Computed values

When rhombohedral Ge₄PdPt₂ in R3̄m is calculated with DFT (PBEsol), the density of states within about 0.2 eV of the Fermi level is 0.339 states/eV per atom. We ran HSE06 hybrid DFT on the (112̄0) surface plane of rhombohedral La₅NS₄ in R3̄m (d_slab = 7.9 Å) and found that its density of states within about 0.2 eV of the Fermi level is 0.486 states/eV per atom. When the (010) surface of La3Ga3Ge in Imm2 (4.4 Å film) is calculated with r2SCAN meta-GGA, the density of states within about 0.2 eV of the Fermi level is 0.644 states/eV per atom. We ran r2SCAN meta-GGA on the (001) surface plane of orthorhombic Ta₅TiW₆ in Immm (d_slab = 13.6 Å) and found that its density of states within about 0.2 eV of the Fermi level is 0.936 states/eV per atom. When the (110) surface plane of cubic InLaMgSr in F4̄3m (d_slab = 14.0 Å) is calculated with HSE06 hybrid DFT, the density of states within about 0.2 eV of the Fermi level is 0.500 states/eV per atom. When hexagonal N₂SSbTi₄ in P6̄m2 is calculated with r2SCAN+D3(BJ), the density of states within about 0.2 eV of the Fermi level is 0.469 states/eV per atom. When a thin (100)-oriented layer of Ca₃Mg₂Zn₂ (~11 Å thick, indexed on the ordered crystal's axes) is calculated with vdW-DF3-opt2, the density of states within about 0.2 eV of the Fermi level is 0.877 states/eV per atom. We ran SOGGA on the (101̄0) surface plane of hexagonal tantalum monoarsenide in P6₃/mmc (d_slab = 11.6 Å) and found that its density of states within about 0.2 eV of the Fermi level is 0.602 states/eV per atom.